Computed values

1. SnAg<sub>3</sub>Se<sub>3</sub> in R-3, No. 148, neutral Sn-on-Ag antisite defect, 28-atom supercell, referenced to the pure elements: HSE06 (remark: doubtful: it includes the strain energy of another functional's geometry) energy of formation -0.72 eV
2. K2LiGaAs2 in Cmce: HISS computed VBM–CBM gap 1.80 eV
3. ZnSiSb<sub>2</sub> in I-42d, No. 122, (110) face, slab thickness = 10.7 Å: PBEsol E<sub>surf</sub> 0.64 J/m²
4. Cu<sub>2</sub>LaO<sub>4</sub> in I4<sub>1</sub>/a, No. 88: r2SCAN+D4 electronic DOS in a window of about ±0.4 eV centered on the Fermi energy 0.215 states/eV per atom, spin polarisation near the Fermi level 79.76 %, maximum site-projected spin moment 0.343 Bohr magnetons
5. Zn<sub>6</sub>Zr<sub>5</sub>Y in Immm, No. 71, (001) face, slab thickness = 7.1 Å: HSE06 computed VBM–CBM gap 0.00 eV
6. NpSi<sub>2</sub> in C2/c, No. 15, neutral vacancy on the Si sublattice, supercell size: 24 atoms: PBEsol+SOC electronic DOS in a window of about ±0.4 eV centered on the Fermi energy 1.732 states/eV per atom, total spin moment per cell 0.120 Bohr magnetons, maximum site-projected spin moment 2.974 Bohr magnetons, magnitude of the largest atomic orbital magnetic moment 2.943 Bohr magnetons
7. HfCrAl6 in P4/mmm, neutral Cr-on-Hf antisite, 32-atom cell: r2SCAN mean outward NN displacement Δr around the defect -0.036 Å, maximum host-atom displacement 0.079 Å
8. Rh<sub>2</sub>YCeP<sub>2</sub> in Pc, No. 7: r2SCAN computed VBM–CBM gap 0.00 eV
9. Nb<sub>5</sub>Se<sub>4</sub> in I4/m, No. 87, (110) face, slab thickness = 20.9 Å: BLYP electron work function 3.37 eV
10. Ag<sub>8</sub>Pd in I4/mmm, No. 139, (110) face, slab thickness = 12.1 Å: PBEsol electronic DOS in a window of about ±0.2 eV centered on the Fermi energy 0.243 states/eV per atom
11. Sn<sub>2</sub>Pb<sub>3</sub>S<sub>2</sub>Se<sub>3</sub> in R3m, No. 160, (11-20) face, slab thickness = 6.3 Å: LDA (remark: doubtful: the cells may differ in a second way, such as a distortion that only some of them made, so their differences needn't come from the stated change) electron affinity (EA) 4.17 eV
12. LaBaNO in Pmc2<sub>1</sub>, No. 26, neutral vacancy on the La sublattice, 32-atom supercell, referenced to the pure elements: SevenNet-l3i5 (machine-learned potential) (remark: doubtful: it relaxed to a cell whose proportions differ from the given one's by over 8%) energy of formation 6.37 eV
13. Ga<sub>3</sub>CuHf<sub>3</sub> in C2/m, No. 12: r2SCAN lattice parameter along the a axis 9.971 Å, unit-cell edge length b 3.970 Å, lattice constant c 13.03 Å, β angle of the conventional unit cell 109.3 deg
14. AlCo<sub>2</sub>Zr<sub>2</sub> in P4/mbm, No. 127: PBEsol average volume per atom 15.6 Å³/atom
15. NiF<sub>3</sub> in R-3, No. 148, (11-20) face, slab thickness = 9.6 Å: HSE06 electron affinity (EA) 8.76 eV
16. Al<sub>2</sub>SrGe<sub>2</sub>O<sub>8</sub> in P-3, No. 147, (10-11) face, slab thickness = 11.9 Å: HSE06 computed E<sub>g</sub> (direct) 3.752 eV